crystal & symmetry & system & functional & remark & result \\
\hline
decomposition of Al(CH3)2(Cp)* into Al(CH$_{3}$)$_{2}$* and (Cp)* on Al/Ru-terminated RuAl(110) & - & - & harmonic transition-state theory on RPBE//rev-vdW-DF2 & an adsorbate's ring lies on the surface, and has nearly left its metal; further bonds break past the saddle & log10(k$_{1}$/s⁻¹), forward step, T = 200 °C 10.1; log10(k$_{1}$/s⁻¹), forward step, T = 300 °C 10.8; log10(k$_{1}$/s⁻¹), forward step, T = 400 °C 11.3 \\
free-standing wz-GaN(0001) (bulk space group P6_3mc, thickness of 6 cation layers) & - & 2 by 2 cell, the positive face taking up 1 Cl⁻ and the negative face the same number of H⁺ for every 35 Å² & r²SCAN+rVV10 & not checked against measurements; without spin, though a triplet is lower in r2SCAN+rVV10; it may have no barrier to the lower form; only metastable & mean cation Bader charge Q$_{B}$ in cation layer 1 from the positively polarised surface 1.43 e; mean cation Bader charge Q$_{B}$ in cation layer 2 from the positively polarised surface 1.61 e; mean cation Bader charge Q$_{B}$ in cation layer 3 from the positively polarised surface 1.63 e; mean cation Bader charge Q$_{B}$ in cation layer 4 from the positively polarised surface 1.63 e; mean cation Bader charge Q$_{B}$ in cation layer 5 from the positively polarised surface 1.63 e; mean cation Bader charge Q$_{B}$ in cation layer 6 from the positively polarised surface 1.65 e \\
amorphous In-Ga-Zn-O (In:Ga:Zn = 2:3:1) & - & Ga atom (bonded to 4 O; to 5 O without the defect; 2.80 Å from the defect) at an O vacancy (charge 0; the missing O was bonded to 1 In and 2 Ga; nearest metals Ga at 1.6 Å, In at 1.7 Å, Ga at 2.8 Å, Ga at 3.2 Å and Ga at 3.6 Å) & DFT (r2SCAN) & such values missed their lab check; a learned potential made the glass; includes a lasting rearrangement of the glass & nuclear quadrupole coupling constant C_Q of ⁷¹Ga -16.4 MHz; asymmetry η$_{Q}$ of the quadrupole coupling tensor 0.64 \\
an O vacancy near the interface of amorphous La2O3 on amorphous SiO2 & - & 6.1 Å into the amorphous La2O3 from interface 1, at a site bonded to 4 La & HISS & one site in one model; a nearby site is lower; a lower state of another sort isn't counted; includes a wider rearrangement of the stack; not converged with the cell's size; a lower structure may be missing; the same calculation in HSE06 missed its lab check & trap energy E$_{T}$ − E$_{V}$ for the +2/+1 transition, with respect to the a-La$_{2}$O$_{3}$ valence band 3.75 eV \\
gaseous Fe(PF3)2 & - & name: bis(trifluorophosphine)iron & G0W0@ωB97X-D3(BJ)//ωB97X-D3(BJ) & not checked against measurements & ionisation energy of occupied level 13, counted from the highest, degenerate levels grouped 17.9 eV; ionisation energy of occupied level 14, counted from the highest, degenerate levels grouped 18.4 eV; ionisation energy of occupied level 15, counted from the highest, degenerate levels grouped 18.9 eV; ionisation energy of occupied level 16, counted from the highest, degenerate levels grouped 22.1 eV; ionisation energy of occupied level 17, counted from the highest, degenerate levels grouped 37.7 eV; ionisation energy of occupied level 18, counted from the highest, degenerate levels grouped 39.2 eV \\
Ti(CH3)Cl3 adsorbed on Al-terminated γ-TiAl(110) precovered with 3.7 CH3CH(CH2)CH3 per nm² & - & in-plane cell area 1.37 nm² & rev-vdW-DF2 & this method missed its lab check on clean surfaces; the layer rearranges into a higher form than its reference, and a lower one may exist; may include a further rebuilding of the surface & adsorption energy (negative values indicate binding) -0.42 eV; weakening of adsorption relative to the clean surface (positive if weaker) 1.94 eV \\
gallium dangling bond bonded to three N with Ge substituted for the gallium atom, near the interface of SiO$_{2}$ on the polar faces of Al$_{0.25}$Ga$_{0.75}$N & - & site in Al$_{0.25}$Ga$_{0.75}$N, distance to interface 1 = 0.5 Å, Al$_{0.25}$Ga$_{0.75}$N(0001) metal face next to SiO$_{2}$ & DFT (r2SCAN) & one site in one model; one charge is only metastable; the carrier is trapped on other atoms nearby; the same calculation in HSE06 missed its lab check & -1/-2 CTL relative to the Al$_{0.25}$Ga$_{0.75}$N VBM 3.55 eV \\
a 5-atom Zn cluster on bare wurtzite ZnO(10-10) & - & unreacted with the surface & rev-vdW-DF2 & the same calculation in r2SCAN+rVV10 missed its lab check & flat-lying to heaped or upright conversion energy 0.05 eV \\
interstitial O in amorphous Ga-Zn oxide (Ga:Zn = 1:1) & - & at a site where it rests at charge 0 as a peroxide ion, with O bonded to Zn at 1.96 Å, Zn at 2.07 Å, and O bonded to Zn at 2.03 Å, Zn at 2.16 Å, Zn at 2.19 Å, Zn at 2.42 Å & hybrid DFT (HSE06) & a learned potential made the glass; not checked against measurements, and a related check on crystals missed; a single hole may be bound too weakly; one site in one model; may include the glass's own relaxation; a lower form of another sort isn't counted & E$_{CBM}$ - E(0/-) 1.07 eV; E$_{CBM}$ - E(-/2-) 2.12 eV; E(0/-) - E$_{VBM}$ 1.70 eV; E(-/2-) - E$_{VBM}$ 0.65 eV \\
W monomer on bare AlN(10$\bar{1}$0) & - & - & rev-vdW-DF2 & the same calculation in r2SCAN+rVV10 missed its lab check on barriers; assumes that the spin changes freely along the path & activation energy for adatom hopping in the second easiest direction 2.501 eV \\
bare Pnma-NiSi(010) (shortest cell edge along b) & - & surface Ni atom (bonded to 4 Si, and to C and Co of the adsorbate; 0.1 Å above the adsorbate-free surface's top heavy atom) beside intact adsorbed CoCp(CO)2, 0.89 nm⁻² coverage & r²SCAN ΔSCF on r²SCAN+rVV10 geometries & its lab check passed, but had no case like this; the thin slab distorts; the surface is metastable, as it has a lower form; partly dissociated, with a bond stretched by over 18% & Ni 2p3/2 BE shift from the substrate signal -0.69 eV; initial-state Ni 2p3/2 chemical shift referenced to the substrate signal -0.71 eV; final-state component of the Ni 2p3/2 CLS (referenced to the substrate line) 0.02 eV \\
Al$_{2}$Au & Fm$\bar{3}$m, no. 225 & vacancy-mediated tungsten diffusion, substituting for Al, as a complex with a vacant Al site & optB86b-vdW on r²SCAN geometries & not checked against measurements & solute–vacancy binding energy (positive = attractive) 0.91 eV \\
titanium–oxygen bond rupture by H$_{2}$O$_{2}$ in water, with the oxygen–oxygen bond preserved, for the Ti(OH)$_{3}$–OSi(OH)$_{3}$ cluster representing titanium silicate & - & 3 additional explicit water molecules, 1 M etchant, pathway in which the metal first binds the incoming group & ωB97M-V/SMD//B3LYP-D4 & this method missed its lab check; includes the metal's uptake of water; the metal may hold too few waters; forms with a further bridge, which can be much lower, were left out & third-intermediate electronic energy relative to separated reactants, before bond cleavage with a new non-water group on the metal centre -118.9 kJ/mol; relative electronic energy of the H-transfer transition state TS4 (separated reactants as zero) -62.6 kJ/mol; electronic energy of the fourth intermediate relative to the separated reactants (with the bond whole and a new group other than water on the metal) -86.0 kJ/mol; ΔE$_{elec}$(separated reactants → TS5, Ti–O bond breaking) -78.9 kJ/mol; electronic energy of the post-reaction complex with respect to the separated reactants -92.5 kJ/mol \\
2L WS$_{2}$ (R-type, AbA BcB → AbA CaC sliding) & - & under a normal load of 0.5 GPa, stacking sequence read from the bottom, uppercase = anion & optB86b-vdW & not checked against measurements; this method probably binds layers somewhat too strongly & interlayer slip barrier 17.53 meV per unit cell; interlayer sliding barrier per unit area 2.016 meV Å⁻² \\
sphalerite (ZnS) & - & point defect V$_{\mathrm{Zn}}$, net spin moment: 1 μB for charge +1, 0 μB for charge 0 & DFT (r2SCAN) & the spin is unsure; one charge would lose its carrier to a band; from an extrapolated curve; such barriers missed their lab check, and real ones can be far lower & Marcus activation energy for hole capture by the defect in charge state 0 0.06 eV \\
Ni$_{2}$Si & Pnma, no. 62 & point defect Re$_{\mathrm{Si}}$ & DFT (r2SCAN) & not checked against measurements & defect formation energy of dissolved Re, chemical potentials fixed by bulk Re and bulk Si 3.36 eV \\
interstitial H in amorphous In-Sc oxide (In:Sc = 5:1) & - & - & DFT (r2SCAN) & a learned potential made the glass; probably too shallow; leaves out levels buried in the valence band & site-to-site standard deviation of the filled Kohn-Sham H level, q = -1 0.20 eV \\
pristine tungsten (110) substrate & - & surface W atom (bonded to 10 W, and to B and Cl of the adsorbate; level with the adsorbate-free surface's top heavy atom; one of 2 alike) beside the adsorbed product of the step BCl3 → BCl2* + Cl*, 0.88 nm⁻² coverage & r²SCAN+rVV10 & the product may have lower forms & shortest W–W bond length 2.65 Å; largest bond length d(W–W) 3.26 Å; bond length between surface W and adsorbate B 2.49 Å; bond length between surface W and adsorbate Cl 2.57 Å \\
reaction Ru(hfac)2(CO)2* → Ru(hfac)(CO)2* + hfac* on Ru(0001) precovered with 23.9 B per nm² & - & 1.59 nm² cell, hfac: hexafluoroacetylacetonate & harmonic transition-state theory on RPBE//rev-vdW-DF2 & the surface itself rearranges; the search may have missed a lower arrangement of the layer; only an estimate, as no saddle converged; may be too fast, as any rise to the separated fragments isn't counted & log10 of the reactive sticking probability at 300 °C -21.8 \\
Si & - & nearest-neighbor Pt$_{\mathrm{Si}}$–Zn$_{\mathrm{Si}}$ pair, charge 0, atom: Si with 1 Pt at 2.35 Å and 3 Si at 2.37 to 2.38 Å, 2.3 Å from the defect & r²SCAN ΔSCF & such values missed their lab check; one k-point can split like atoms by about 0.3 eV; the frozen core may make Si's shifts 10 to 20% too large & initial-state term of ΔE$_{B}$(Si 2p) (defective minus perfect crystal) 0.35 eV \\
crystalline BaF$_{2}$ & Fm-3m & etch reaction BaF2(s) + pyridine(g) → BaF2(py)(g) (py = pyridine) & ωB97M-V//r²SCAN+rVV10 & only r2SCAN+rVV10 has a lab check's verdict & overall reaction energy, normalized per atom removed 3.39 eV \\
pristine monoclinic WO$_{3}$(001) & - & ligand transfer O* + Hacac → O-H* + acac*, which hands acac to a top W atom (originally bonded to 5 O), surface area of 1.08 nm² per cell & r²SCAN+rVV10 & not checked against measurements; a higher saddle may lie on the way; a lower path may exist; its electronic state is in doubt; other bonds change too; the saddle covers only part of the step; the saddle may be that of another motion & barrier height for the reverse reaction 0.09 eV \\
fluorinated monoclinic HfO2(001), with 7.6 bridging F per nm² & - & intact adsorbed pyridine, coverage 0.95 per nm² & r²SCAN on r²SCAN+rVV10 geometries & one of several forms of this termination; the surface is metastable, as it has a lower form & vacuum level with the adsorbate relative to that of the adsorbate-free surface -1.30 eV \\
Mn at the Σ13 (510)[001] symmetric tilt grain boundary in bcc Mo & - & substituting for Mo, 1.32 solute atoms per nm² & DFT (r2SCAN) & the functionals differ on the solute's moment & magnetic moment of the Mn solute 2.87 μB \\